HSE06 gives the complex formed by an aluminum dopant on a silicon site and a carbon dopant on a silicon site (Al_Si–C_Si) in low quartz (silica) (charge +1, spin 1, about C1 symmetry, nucleus: O with 1 Si at 1.60 Å and 1 Al at 1.68 Å, 5.17 Å from the atom with the most spin) a ¹⁷O hyperfine coupling (A_xx + A_yy + A_zz)/3 of -2.73 MHz, an anisotropic ¹⁷O hyperfine coupling constant b (A∥ = a + 2b) of -6.91 MHz, a ¹⁷O NQCC of -3.58 MHz, an asymmetry parameter η of 0.72, a spin-up minus spin-down electron count in the atom's Voronoi cell of 0.081 electrons and a s contribution to the site's PAW-sphere spin magnetisation of 0.001 electrons.